Simulation summary

According to DFT-PBEsol, HgPbSe2 in P4/mmm (on the lattice of HgPbS2) has an average nearest-neighbor distance of 2.832 Å and an average of the 6 shortest interatomic distances from the Se site of 2.842 Å.

According to DFT-PBEsol, W5Ge3 in P63/mcm (on the lattice of Ta5Ge3) has an average nearest-neighbor distance of 2.622 Å and an average W-site bond length (first coordination sphere) of 2.941 Å.

According to DFT-r2SCAN, an atomically thin sheet of GeIn2Te4 (+0.75% biaxial strain in its plane) has an average nearest-neighbor distance of 2.918 Å, a vertical height h between the lowest and highest atoms of 10.29 Å, a shortest bond length from In to its first coordination sphere of 2.875 Å and a distance from In to its farthest first-shell neighbor of 3.197 Å.

According to PBE+D3(BJ), Pt2S3Se in P3m1 (on the lattice of Sn2S3Se) has an average nearest-neighbor distance of 2.444 Å and an average of the 6 shortest interatomic distances from the Pt site of 2.449 Å.

According to DFT-PBE, SrCaRu2O6 in I-42m (+1% biaxial strain in the (001) plane, other dimensions held) has an average nearest-neighbor distance of 2.105 Å, a shortest bond length from Ca to its first coordination sphere of 2.432 Å and a distance from Ca to its farthest first-shell neighbor of 2.432 Å.

At the PBE+D3(BJ) level, InVTe4 in P2/m (+2.25% biaxial strain in the (001) plane, other dimensions held) shows an average nearest-neighbor distance of 2.736 Å, a shortest bond length from Te to its first coordination sphere of 2.661 Å and a distance from Te to its farthest first-shell neighbor of 2.991 Å.

At the DFT-PBEsol level, Ge7Si in Pmm2 (+3% biaxial strain in the (100) plane, other dimensions held) shows an average nearest-neighbor distance of 2.480 Å, a shortest bond length from Si to its first coordination sphere of 2.459 Å and a distance from Si to its farthest first-shell neighbor of 2.468 Å.

According to DFT-PBEsol, Ba2ZrTiO6 in P4/mmm (+3.6% shear strain between [100] and [001]) has an average nearest-neighbor distance of 2.162 Å, a shortest bond length from O to its first coordination sphere of 1.937 Å and a distance from O to its farthest first-shell neighbor of 2.128 Å.